Simulation summary

At the r²SCAN+rVV10 level, the reaction O-H* + Ru(tmm)(CO)3 → O-Ru(CO)3(tmm·H)* (Ru(tmm)(CO)3 = tricarbonyl(trimethylenemethane)ruthenium) at a full inhibitor layer of butyltrihydroxysilane (bound by Si(nBu)(OH)3 → SiC4H11O3* + H*; 2.8 per nm²), less one molecule per cell, on methylated amorphous SiO2 with 2.8 × 10¹⁴ Si-CH3/cm² and 1.4 × 10¹⁴ OH/cm² (SiOCH model) (A = 1.45 nm² per cell) (remark: a surface atom is drawn up, over an unknown barrier; an unconfirmed saddle; one patch of a glass that a learned potential made; the slab may have a lower form) shows a partial charge of the reacting O atom at the transition state from Bader analysis of -1.47 e, a partial charge of the reacting H atom at the transition state from Bader analysis of 0.60 e, a partial charge of the reacting Ru atom at the transition state from Bader analysis of 0.95 e and a partial charge of the reacting C atom at the transition state from Bader analysis of -0.14 e.